monoclinic Cd1 Cl5 Co1 K1 (C2/c) was studied in r2SCAN+U+rVV10 shifted to the HSE06 gap, where its refractive index at long wavelengths equals 1.73, its electronic permittivity equals 2.98, its refractive index at 589 nm equals 1.75, its birefringence at long wavelengths equals 0.029, its birefringence at 589 nm equals 0.032 and its Abbe number equals 36.
Within DFT-HSE06, trigonal Eu1 Ga1 H1 Sn1 (P3m1) is found to have a calculated band gap of 0.41 eV.